First-principles data

a-Al₂O₃ (7.2 OH/nm²), HfCl4 adsorbed on a full inhibitor layer of acetic acid (bound by AcOH + OH* → C2H3O2* + H2O; 5.4 per nm²), less one molecule per cell,, 1.11 nm² periodic slab model by transition-state theory on rev-vdW-DF2//r²SCAN+rVV10 (remark: not checked against measurements; one patch of a glass that a learned potential made; the reference layer relaxed to a lower form; the slab has a lower form; with estimated vibrations) → Arrhenius activation energy of molecular desorption (250 °C) 1.44 eV, log10 of the rate constant of molecular desorption in s⁻¹ (150 °C) 1.0, log10 of the rate constant of molecular desorption in s⁻¹ (250 °C) 4.3, log10 of the rate constant of molecular desorption in s⁻¹ (350 °C) 6.5
hydroxylated monoclinic ZrO2(-111), with 4.5 bridging OH per nm², bis(ethylcyclopentadienyl)ruthenium adsorbed on a full inhibitor layer of bis(dimethylamino)dimethylsilane (bound by SiMe2(NMe2)2 + H* → SiC4H12N* + C2H7N; 2.3 per nm²), less one molecule per cell,, 1.33 nm² cell by transition-state theory on HSE06-D3(BJ)//r²SCAN+rVV10 (remark: not checked against measurements; with estimated vibrations) → Arrhenius activation energy of molecular desorption (250 °C) 1.24 eV, log10 of the rate constant of molecular desorption in s⁻¹ (150 °C) 3.5, log10 of the rate constant of molecular desorption in s⁻¹ (250 °C) 6.3, log10 of the rate constant of molecular desorption in s⁻¹ (350 °C) 8.2
a-SiO₂ (4.1 OH/nm²), (2,4-dimethylpentadienyl)(ethylcyclopentadienyl)ruthenium adsorbed, 1.45 nm² periodic slab model by transition-state theory on r²SCAN+rVV10 (remark: not checked against measurements; one patch of a glass that a learned potential made; the slab has a lower form) → Arrhenius activation energy of molecular desorption (250 °C) 1.11 eV, log10 of the prefactor of molecular desorption in s⁻¹ (250 °C) 18.2, log10 of the rate constant of molecular desorption in s⁻¹ (150 °C) 5.0, log10 of the rate constant of molecular desorption in s⁻¹ (250 °C) 7.5, log10 of the rate constant of molecular desorption in s⁻¹ (350 °C) 9.2, log10 of the rate constant of molecular desorption in s⁻¹ (450 °C) 10.4
bare W(110), triethylaluminium adsorbed on a full inhibitor layer of aniline (bound by aniline → C6H6N* + ½ H2; 2.0 per nm²), less one molecule per cell,, 1.48 nm² cell by transition-state theory on rev-vdW-DF2//r²SCAN+rVV10 (remark: not checked against measurements; with estimated vibrations) → Arrhenius activation energy of molecular desorption (250 °C) 2.20 eV, log10 of the rate constant of molecular desorption in s⁻¹ (150 °C) -5.8, log10 of the rate constant of molecular desorption in s⁻¹ (250 °C) -0.8, log10 of the rate constant of molecular desorption in s⁻¹ (350 °C) 2.6
amorphous Ta₂O₅ slab with a surface OH density of 4.7 nm⁻² bearing the O-Ru(CO)₃(tmm·H)* species from addition of Ru(tmm)(CO)₃ to O-H*, H2 adsorbed, 1.27 nm² periodic slab model by transition-state theory on r²SCAN+rVV10 (remark: not checked against measurements; one patch of a glass that a learned potential made; the slab has a lower form) → Arrhenius activation energy of molecular desorption (250 °C) 0.21 eV, log10 of the prefactor of molecular desorption in s⁻¹ (250 °C) 12.5, log10 of the rate constant of molecular desorption in s⁻¹ (150 °C) 10.1, log10 of the rate constant of molecular desorption in s⁻¹ (250 °C) 10.5, log10 of the rate constant of molecular desorption in s⁻¹ (350 °C) 10.9, log10 of the rate constant of molecular desorption in s⁻¹ (450 °C) 11.1
amorphous Si₃N₄ surface with 4.3 NH₂ nm⁻² and 4.3 NH nm⁻², HfCl4 adsorbed on a full inhibitor layer of 1,2,4-triazole (bound by triazole + NH2* → C2H2N3* + NH3; 3.4 per nm²), less one molecule per cell,, 1.16 nm² periodic slab model by transition-state theory on rev-vdW-DF2//r²SCAN+rVV10 (remark: not checked against measurements; one patch of a glass that a learned potential made; the slab has a lower form; with estimated vibrations) → Arrhenius activation energy of molecular desorption (250 °C) 1.79 eV, log10 of the rate constant of molecular desorption in s⁻¹ (150 °C) -4.5, log10 of the rate constant of molecular desorption in s⁻¹ (250 °C) -0.4, log10 of the rate constant of molecular desorption in s⁻¹ (350 °C) 2.3
bare C54-TiSi2(001), HfCl4 adsorbed on a full inhibitor layer of (dimethylamino)trimethylsilane (bound by SiMe3(NMe2) → SiC3H9* + C2H6N*; 1.3 per nm²), 1.57 nm² cell by transition-state theory on r²SCAN+rVV10 (remark: not checked against measurements; it binds more strongly between the inhibitors; the slab has a lower form; with estimated vibrations) → Arrhenius activation energy of molecular desorption (250 °C) 0.54 eV, log10 of the prefactor of molecular desorption in s⁻¹ (250 °C) 17.6, log10 of the rate constant of molecular desorption in s⁻¹ (150 °C) 11.2, log10 of the rate constant of molecular desorption in s⁻¹ (250 °C) 12.4
clean (0001) surface of ruthenium, tetrakis(dimethylamido)hafnium adsorbed on a full inhibitor layer of HCOOH (bound by HCOOH → CHO2* + ½ H2; 7.6 per nm²), 1.57 nm² periodic slab model by transition-state theory on rev-vdW-DF2//r²SCAN+rVV10 (remark: not checked against measurements; with estimated vibrations) → Arrhenius activation energy of molecular desorption (250 °C) 0.69 eV, log10 of the rate constant of molecular desorption in s⁻¹ (150 °C) 10.9, log10 of the rate constant of molecular desorption in s⁻¹ (250 °C) 12.5